Calculated properties

According to harmonic transition-state theory on rev-vdW-DF2, the reaction Ir(EtCp)(cod)* → Ir(EtCp)* + cod* on Ir(111) precovered with 7.4 O per nm² (1.61 nm² cell, cod: 1,5-cyclooctadiene) (remark: this method missed its lab check on clean surfaces' barriers; DFT didn't follow the whole path; may be too fast, as any rise to the separated fragments isn't counted) has a log10 of the reactive uptake coefficient at 300 °C, excluding site blocking by the layer of -8.7. At the RPBE on r2SCAN+rVV10 geometries level, ferroelectric t-PbTiO3(001) (P4mm) between (001)-oriented vanadium plates with no voltage across them (17 cation planes thick, ending in TiO2, bcc V strained to fit the film, abrupt single-domain model) (remark: not checked against measurements; the electrode is strained by up to 7.9%; sensitive to the k-mesh; carriers spilled into the film in r2SCAN+rVV10, so barriers and fields reflect a pinned band edge, not the interface) shows an electric field across the film thickness (negative when opposing the polarisation) of -0.9 MV/cm. According to ωB97M-V//ωB97X-D3(BJ), the gas-phase ion-pair formation e⁻ + InH2(OiPr) → InH2⁻ + OiPr⁺ (rearranged) + e⁻ (remark: not checked against measurements) has a 0 K thermochemical threshold energy of 7.59 eV. According to r2SCAN, H trapped at a vacancy of Si in NiSi (Pnma) (H next to 3 Ni, including the vacancy's formation, H taken from H2 gas, removed Si referred to the pure element) (remark: not checked against measurements) has an E_sol (no ZPE) of 1.43 eV and a dissolution energy including zero-point vibrational energy of 1.46 eV. According to r2SCAN+rVV10, an unsupported (101) nanosheet comprising 6 cationic layers of t-Hf0.5Zr0.5O2 (P42/nmc) (indexed on a 3.6 × 3.6 × 5.2 Å cell, Hf and Zr in alternate planes, bare, doped with 2 Y for Hf and 1 O vacancy per 45 Å² cell, dopants in the outermost cation layer) (remark: not checked against measurements; the doped film is only metastable) has an effective coordination number averaged over Y sites of 6.5, a mean distance from Y to its bonded neighbours of 2.340 Å, an average Bader effective charge of Y of 2.26 e, a nearest-neighbor Y–Y distance of 3.52 Å, a separation of the closest Y–V_O pair of 4.05 Å and an avg. bond-vector change (far from dopants) of 0.02 Å. According to scalar-relativistic Hartree-Fock, an isolated pair of neutral Nb and Cs atoms (lowest electronic state found, relative to the separate atoms) (remark: not checked against measurements) has a V(r = 0.8 Å) of 659.7 eV, a V(r = 0.9 Å) of 428.4 eV, a V(r = 1 Å) of 288.1 eV, a V(r = 1.1 Å) of 197.0 eV, a V(r = 1.2 Å) of 136.1 eV and a V(r = 1.3 Å) of 94.57 eV. At the r2SCAN level, a Ga atom (bonded to 4 O; 3.88 Å from the defect) at an O vacancy (charge 0; the missing O was bonded to 3 Ga; nearest metals Ga at 1.5 Å, Ga at 1.6 Å, Ga at 2.2 Å, Ga at 3.5 Å and Ga at 3.9 Å) in amorphous In-Ga mixed oxide with a molar In-to-Ga ratio of 1:5 (remark: not checked against measurements; a learned potential made the glass; with the core hole its sign may differ) shows a Ga 1s XPS binding energy shift (initial-state approximation) referenced to the mean of all Ga sites in the defect-free film of -0.14 eV and a ΔE_B(Ga 1s, initial state) with respect to the same site in the defect-free cell of -0.03 eV. According to r2SCAN, polar orthorhombic (Pca21) Hf0.5Zr0.5O2 with Y on 6.25% of the cation sites and Ta on 6.25% of the cation sites (stress-free, one quasi-random Hf14Zr14Y2Ta2O64 cell) has an orientationally averaged static dielectric constant, clamped cell of 24.3, an ε_11^S (static, a = long axis) of 21.0, an ε_22(0), electronic plus ionic, at fixed strain of 26.7 and a static k value along the polar c axis at fixed strain of 25.2.